monoclinic ordered Ta0.5Nb0.5P (Pc), (010) surface, 9.4 Å slab by GGA-PBE => work function 4.06 eV
rhombohedral Sb (R-3m), (0001) surface, 14.7 Å film by GGA-PBE (remark: doubtful: it includes the strain energy of another functional's geometry) => surface energy 0.11 J/m²
monoclinic caesium hydrogen sulphate, N incorporated on the O sublattice (site 3 of 4), 1 out of 16 by HSE06@PBE => computed widest gap near the Fermi level 4.176 eV, computed gap between filled and empty levels 2.933 eV, net spin moment of the cell 1 μB, largest spin moment on one atom 0.276 μB
w-aluminium nitride, (10-10) surface, 10.8 Å slab by PBE+D3(BJ) => ionization energy 5.58 eV; vs lab value: AlN (P63mc): ionisation energy 9.5 eV (air-exposed epitaxial film, unchanged after sputter and anneal, synchrotron ARUPS)
zinc-blende cadmium monoxide, Ga incorporated on the Cd sublattice, 1 out of 16 by GGA-PBE (remark: doubtful) => substitution energy -2.30 eV
α-Ti (P63/mmc), (11-20) surface, 5.9 Å film by GGA-PBEsol (remark: doubtful) => density of states within about 0.2 eV of the Fermi level 1.227 states/eV per atom
CuPt-ordered GaP0.5As0.5, (11-20) surface, 7.8 Å slab by r²SCAN => electron affinity 4.04 eV
orthorhombic TiIrO4 (Cmmm), (100) surface, 6.4 Å slab by GGA-PBEsol => density of states within about 0.2 eV of the Fermi level 0.500 states/eV per atom